PbSi₅C₃Ge₃ (space group P3m1) by r2SCAN => density of states N(E) averaged over approximately E_F ± 0.4 eV 0.185 states/eV per atom
Ta₆V₂Pd (space group Immm), under uniaxial strain of +1.5% in the [010] direction, other dimensions fixed by vdW-DF-C09 => density of states N(E) averaged over approximately E_F ± 0.2 eV 0.926 states/eV per atom
FeCoPBr (space group Pmm2) by rev-vdW-DF2 => cell volume per atom 17.2 Å^3/atom
Pt₅Al (space group Cmmm) by PBEsol => bulk modulus 263 GPa